Simulation summary

compound; system; functional; remark; result
amorphous InGaZnO4; "Ga atom (with a share of the trapped electrons; neighbours O at 1.85, 1.88 and 1.90 Å; nearest metal In at 2.64 Å; 1.59 Å from the defect) at an O vacancy (charge 0; the missing O was bonded to 1 In, 1 Ga and 1 Zn; nearest metals In at 1.4 Å, Ga at 1.6 Å, Zn at 2.3 Å, Zn at 2.8 Å and Zn at 3.0 Å)"; r2SCAN ΔSCF; "not checked against measurements; a learned potential made the glass"; core-level Ga 2p binding-energy shift (relative to its element's mean in the defect-free film) -0.33 eV
ring opening of adsorbed cyclo[CCCH(O)CHCHCH] to CCHCHCHCH(C)O* on Ru(10-11); -; r2SCAN+rVV10//rev-vdW-DF2; the same calculation in rev-vdW-DF2 missed its lab check; activation barrier from the adsorbed reactant 1.01 eV
amorphous SiO2 with 4.1 OH per 100 Å² of surface; "reaction O-H* + HfI4 → O-HfI3* + HI at a full inhibitor layer of bis(dimethylamino)dimethylsilane (bound by SiMe2(NMe2)2 + H* → SiC4H12N* + C2H7N; 2.1 per nm²), less one molecule per cell,, 1.45 nm² cell, gas at 10 Pa"; transition-state theory on optB88-vdW//r2SCAN+rVV10; "not checked against measurements; an unconfirmed saddle; one patch of a glass that a learned potential made; the reference layer relaxed to a lower form; the separated products may be too high; the slab has a lower form; with estimated vibrations"; "log10 of the net rate per site in s⁻¹, ignoring competing reactions (150 °C) 3.4; log10 of the net rate per site in s⁻¹, ignoring competing reactions (250 °C) 2.6; log10 of the net rate per site in s⁻¹, ignoring competing reactions (350 °C) 1.9"
hydroxylated monoclinic HfO2(-111), with 2.3 terminal OH and 2.3 bridging OH per nm²; band of the Mo-C stretch of C bonded to Mo and O (one mode per cell) at the reacting site after the step Mo(CO)6 → Mo(CO)5* + CO, 1.3 nm² cell; rev-vdW-DF2; "not checked against measurements; the product may have lower forms"; infrared intensity (per cell, field normal to the surface) 6.7 km/mol
AsH3 adsorbed on β-Si3N4(0001) carrying 6.0 F atoms and 6.0 NH groups per square nanometre; coverage 0.67 per nm², intact; rev-vdW-DF2//r2SCAN+rVV10; not checked against measurements; adsorption energy (negative if bound) -0.24 eV